DFT results

| Compound | System | Functional | Remark | Minimum Ta-H distance between adsorbate Ta and surface H [angstrom] | Largest adsorption-induced change in Ta-Cl bond length [angstrom] |
|---|---|---|---|---|---|
| TaCl₅ adsorption complex on Si₀.₅Ge₀.₅(100)-(2x1) at an hydrogen coverage of one atom per dimer atom | coverage 0.82 per nm², intact | r2SCAN+rVV10 | one random arrangement of the alloy | 1.99 | 0.062 |